Computed values

Task: estimate the ωB97M-V//ωB97X-D3(BJ) result for the dissociation of SeCl(SH)⁻ into Se(SH) and Cl⁻ in the gas phase (remark: not checked against measurements).
Answer: 0 K dissociation energy 0.62 eV

Q: What does ωB97M-V//ωB97X-D3(BJ) give for F loss from IrFCl2⁺ to give IrCl2⁺ in the gas phase (remark: not checked against measurements; a ground state's spin is unsure)?
A: The 0 K dissociation energy is 3.26 eV.

Q: What does ωB97M-V//ωB97X-D3(BJ) give for the gas-phase dissociation SnCp(OH)⁺ → SnCp⁺ + OH (remark: not checked against measurements)?
A: The 0 K dissociation energy is 1.13 eV.

Task: estimate the ωB97M-V//ωB97X-D3(BJ) result for the gas-phase dissociation C7F8⁻ → C7F7⁻ (SMILES F[C](F)c1c(F)c(F)c(F)c(F)c1F) + F (parent molecule: octafluorotoluene) (remark: not checked against measurements).
Answer: 0 K dissociation energy 4.20 eV

Task: estimate the ωB97M-V//ωB97X-D3(BJ) result for the gas-phase dissociation Rh(OMe)⁺ (rearranged) → Rh⁺ + OCH3 (remark: not checked against measurements; an atom's spin-orbit lowering may be too small).
Answer: 0 K dissociation energy 2.76 eV

Task: estimate the ωB97M-V//ωB97X-D3(BJ) result for the reaction Se(SH)⁺(g) → Se⁺(g) + SH(g) (remark: not checked against measurements; a ground state's spin is unsure).
Answer: 0 K dissociation energy 3.31 eV

Q: What does ωB97M-V//ωB97X-D3(BJ) give for the dissociation of MoF4Cl2⁻ into MoF3Cl2 and F⁻ in the gas phase (remark: not checked against measurements)?
A: The 0 K dissociation energy is 4.47 eV.

Task: estimate the ωB97M-V//ωB97X-D3(BJ) result for the gas-phase dissociation Ta(tBu)F4⁻ → TaF4 + tBu⁻ (remark: not checked against measurements).
Answer: 0 K dissociation energy 3.81 eV

Task: estimate the ωB97M-V//ωB97X-D3(BJ) result for the unimolecular decomposition of the isolated RuH(PF3) cation to RuH + PF3⁺ (remark: not checked against measurements).
Answer: 0 K dissociation energy 5.57 eV

Q: What does ωB97M-V//ωB97X-D3(BJ) give for the dissociation of SiF2ClBr⁻ into SiF2Br⁻ and Cl in the gas phase (remark: not checked against measurements)?
A: The 0 K dissociation energy is 2.72 eV.

Q: What does ωB97M-V//ωB97X-D3(BJ) give for the gas-phase dissociation SMe⁺ → CH3 + S⁺ (parent molecule: methanethiyl radical) (remark: not checked against measurements)?
A: The 0 K dissociation energy is 4.37 eV.

Q: What does ωB97M-V//ωB97X-D3(BJ) give for the gas-phase dissociation GeFI3⁻ → GeI3 + F⁻ (remark: not checked against measurements)?
A: The 0 K dissociation energy is 3.98 eV.

Task: estimate the ωB97M-V//ωB97X-D3(BJ) result for F loss from OsF4⁺ to give OsF3⁺ in the gas phase (remark: not checked against measurements; a ground state's spin is unsure).
Answer: 0 K dissociation energy 2.61 eV

Q: What does ωB97M-V//ωB97X-D3(BJ) give for the gas-phase dissociation CoHCl2⁻ → CoCl2⁻ + H (remark: not checked against measurements)?
A: The 0 K dissociation energy is 1.95 eV.

Q: What does ωB97M-V//ωB97X-D3(BJ) give for the gas-phase dissociation CoCp(C2H4)2⁺ → CoCp(C2H4)⁺ + C2H4 (remark: not checked against measurements; the double hybrid and the other functionals disagree)?
A: The 0 K dissociation energy is 0.86 eV.

Task: estimate the ωB97M-V//ωB97X-D3(BJ) result for the gas-phase dissociation AlMe2(CH2SiMe3)⁻ → AlMe(CH2SiMe3)⁻ + CH3 (remark: not checked against measurements; the ion is at best metastable).
Answer: 0 K dissociation energy 2.51 eV

Q: What does ωB97M-V//ωB97X-D3(BJ) give for the gas-phase dissociation Zn(OH)(iPr-amd)⁻ → Zn(iPr-amd)⁻ + OH (iPr-amd: N,N'-diisopropylacetamidinato) (remark: not checked against measurements; the ion is at best metastable; a dipole-bound anion wouldn't show in this basis)?
A: The 0 K dissociation energy is 3.05 eV.

Task: estimate the ωB97M-V//ωB97X-D3(BJ) result for the dissociation of TeS2⁻ into TeS⁻ and S in the gas phase (remark: not checked against measurements).
Answer: 0 K dissociation energy 3.15 eV

Task: estimate the ωB97M-V//ωB97X-D3(BJ) result for the gas-phase dissociation MgCpBr⁺ → MgCp + Br⁺ (remark: not checked against measurements).
Answer: 0 K dissociation energy 7.23 eV

Q: What does ωB97M-V//ωB97X-D3(BJ) give for Cl loss from CH3Cl⁺ to give CH3⁺ in the gas phase (remark: not checked against measurements)?
A: The 0 K dissociation energy is 2.21 eV.

Task: estimate the ωB97M-V//ωB97X-D3(BJ) result for the gas-phase dissociation BMe(OH2)⁺ → BMe + H2O⁺ (remark: not checked against measurements).
Answer: 0 K dissociation energy 6.15 eV

Q: What does ωB97M-V//ωB97X-D3(BJ) give for bond cleavage in isolated In(CF3)2⁻ giving In(CF3) + CF3⁻ (remark: not checked against measurements)?
A: The 0 K dissociation energy is 2.04 eV.

Q: What does ωB97M-V//ωB97X-D3(BJ) give for the gas-phase dissociation PMe2(NCO)⁺ → PMe(NCO) + CH3⁺ (remark: not checked against measurements)?
A: The 0 K dissociation energy is 4.59 eV.

Task: estimate the ωB97M-V//ωB97X-D3(BJ) result for the gas-phase dissociation ReO3(OH)⁻ → ReO2(OH)⁻ + O (remark: not checked against measurements).
Answer: 0 K dissociation energy 5.46 eV